Calculated properties

Formula & Case & Functional & Re-F distance at the transition state (a bond that the reaction forms) [Å] & Re-F distance at the transition state (a bond that the reaction breaks, shorter of two) [Å] & Re-F distance at the transition state (a bond that the reaction breaks, longer of two) [Å] & Lower bound on the transition state's imaginary frequency [cm-1] \\
\hline
Re(0001) with 1.0×10¹⁴ cm⁻² F adsorbed on the terrace & etch step *ReF5 + *F → ReF6(g) (the Re is an adatom, and takes F from the terrace), 1.05 nm² surface cell & r2SCAN+rVV10 & 2.42 & 2.05 & 3.52 & 142 \\